Simulation summary

Bi$_2$CuCs$_5$ in R$\bar{3}$m; r2SCAN meta-GGA; mass density 5.07 g cm⁻³; formation energy with respect to competing phases 20 meV/atom; energy of cohesion 1.91 eV per atom
Co$_2$TaB in P2$_1$/c; r2SCAN meta-GGA; mass density 12.04 g cm⁻³; formation energy with respect to competing phases 27 meV/atom; energy of cohesion 6.33 eV per atom; DOS at E$_F$ 0.34 per eV per atom
Al$_2$Co$_2$Si in P$\bar{3}$m1; r2SCAN meta-GGA; mass density 5.24 g cm⁻³; formation energy with respect to competing phases 25 meV/atom; energy of cohesion 4.71 eV per atom; DOS at E$_F$ 0.59 per eV per atom
K3Ca2H7 in I4/mmm; r2SCAN meta-GGA; mass density 1.51 g cm⁻³; formation energy with respect to competing phases 32 meV/atom; energy of cohesion 2.37 eV per atom
CrInSe$_3$ in R3m; r2SCAN+rVV10; mass density 5.48 g cm⁻³; formation energy with respect to competing phases 45 meV/atom; energy of cohesion 3.61 eV per atom
Cs2MnV2O6Cl2 in Cmm2; r2SCAN+U; mass density 3.56 g cm⁻³; formation energy with respect to competing phases 4 meV/atom
BiPaSb in P4/nmm; r2SCAN+rVV10; mass density 11.05 g cm⁻³; formation energy with respect to competing phases 18 meV/atom; energy of cohesion 4.53 eV per atom; DOS at E$_F$ 0.75 per eV per atom
BeCoP in Pnma; r2SCAN meta-GGA; mass density 5.18 g cm⁻³; energy of cohesion 4.29 eV per atom; DOS at E$_F$ 0.29 per eV per atom
Ga$_3$ZnPt$_2$ in P$\bar{4}$m2; r2SCAN meta-GGA; mass density 10.61 g cm⁻³; energy of cohesion 4.14 eV per atom; DOS at E$_F$ 0.347 per eV per atom
PbS in R3; DFT (PBE); mass density 4.19 g cm⁻³; formation energy with respect to competing phases 126 meV/atom; energy of cohesion 3.42 eV per atom [observed: PbS (Fm-3m): cohesive energy = 574.2 kJ/mol, or 2.976 eV per atom (298.15 K, atomisation enthalpy at 298 K); PbS (galena, Fm-3m): density = 7.6 g/cm³]
RbClO$_4$ in P4/nbm; r2SCAN meta-GGA; mass density 2.98 g cm⁻³; formation energy with respect to competing phases 76 meV/atom; energy of cohesion 2.89 eV per atom [observed: RbClO4 (Pnma): density = 3.04 g/cm³ (298 K)]
HfCu$_2$S$_2$Cl$_2$ in P$\bar{3}$m1; r2SCAN+rVV10; mass density 5.25 g cm⁻³; formation energy with respect to competing phases 101 meV/atom; energy of cohesion 4.55 eV per atom
ErSCl in Pmmn; DFT (PBE); mass density 4.29 g cm⁻³; formation energy with respect to competing phases -11 meV/atom
CuPdSe2 in Pmna; r2SCAN meta-GGA; mass density 6.36 g cm⁻³; formation energy with respect to competing phases 30 meV/atom; energy of cohesion 3.52 eV per atom; DOS at E$_F$ 0.29 per eV per atom
(SCl2)(SF6)(Cl2)2 in P1; r2SCAN+D4; mass density 2.17 g cm⁻³; formation energy with respect to competing phases 53 meV/atom
Ga$_2$CaP$_2$ in P6$_3$/mmc; r2SCAN meta-GGA; mass density 3.83 g cm⁻³; formation energy with respect to competing phases -34 meV/atom; energy of cohesion 3.72 eV per atom [observed: density = 3.853 g/cm³ (hexagonal, single crystal, 200 K, X-ray density)]
Li$_2$NaP in Pmmn; r2SCAN meta-GGA; mass density 1.57 g cm⁻³; formation energy with respect to competing phases 30 meV/atom; energy of cohesion 2.56 eV per atom
AuK in F$\bar{4}$3m; DFT (PBE); mass density 3.54 g cm⁻³; formation energy with respect to competing phases 152 meV/atom; energy of cohesion 2.10 eV per atom
PtMgSi in Pnma; r2SCAN meta-GGA; mass density 8.56 g cm⁻³; formation energy with respect to competing phases 2 meV/atom; energy of cohesion 4.79 eV per atom; DOS at E$_F$ 0.27 per eV per atom
TiLa$_2$CaO$_6$ in P2$_1$/c; r2SCAN meta-GGA; mass density 5.65 g cm⁻³; formation energy with respect to competing phases 6 meV/atom; energy of cohesion 6.75 eV per atom
CaMg(CO3)2 in R-3c; r2SCAN meta-GGA; mass density 2.86 g cm⁻³; formation energy with respect to competing phases 8 meV/atom; energy of cohesion 5.93 eV per atom [observed: CaMg(CO3)2 (dolomite, R-3): density = 2.9 g/cm³ (298 K, approximate)]
CuNaO$_2$ in P4/mmm; DFT (PBE); mass density 4.13 g cm⁻³; energy of cohesion 3.46 eV per atom; DOS at E$_F$ 0.86 per eV per atom
Cd2P3I in C2/c; r2SCAN+D4; mass density 5.16 g cm⁻³; formation energy with respect to competing phases -8 meV/atom
NaMnP in P4/nmm; r2SCAN meta-GGA; mass density 3.22 g cm⁻³; formation energy with respect to competing phases -161 meV/atom; energy of cohesion 3.28 eV per atom [observed: density = 3.13 g/cm³ (Cu2Sb type, measured density)]
Mn$_4$SbTe$_3$ in P$\bar{4}$3m; r2SCAN meta-GGA; mass density 4.83 g cm⁻³; energy of cohesion 3.16 eV per atom; DOS at E$_F$ 0.571 per eV per atom
Rb2CdO2 in Pbcn; r2SCAN+rVV10; mass density 5.06 g cm⁻³; formation energy with respect to competing phases -20 meV/atom; energy of cohesion 3.03 eV per atom
RhMn$_4$ in I4/m; r2SCAN meta-GGA; mass density 7.60 g cm⁻³; formation energy with respect to competing phases 24 meV/atom; energy of cohesion 3.91 eV per atom; DOS at E$_F$ 0.64 per eV per atom
Be$_2$Os$_3$Lu in P6/mmm, ISPIN = 1; r2SCAN meta-GGA; mass density 14.60 g cm⁻³; energy of cohesion 6.22 eV per atom; DOS at E$_F$ 0.59 per eV per atom
KTaSiO5 in P-3m1; r2SCAN meta-GGA; mass density 4.73 g cm⁻³; formation energy with respect to competing phases 39 meV/atom; energy of cohesion 6.41 eV per atom
TiVRhAl in F-43m; DFT (PBE); mass density 6.45 g cm⁻³; energy of cohesion 5.55 eV per atom
simple cubic BiBaO$_3$; HSE06 hybrid DFT; mass density 7.92 g cm⁻³ [observed: BiBaO3 (orthorhombic): density = 7.88 g/cm³]
PdRb$_2$Br$_4$ in P4/mmm; DFT (PBE); mass density 3.56 g cm⁻³; formation energy with respect to competing phases -45 meV/atom; energy of cohesion 2.75 eV per atom